Simulation summary

Compound & Space group & Method & Spin Hall conductivity in HSE06 [ħ/e S/cm] & Spin Hall conductivity in HSE06 with the spin along its own flow [ħ/e S/cm] \\
\hline
InRh$_{3}$Sc$_{2}$ & P-3m1 & HSE06, intrinsic part, bands filled at 300 K & -215 & 5 \\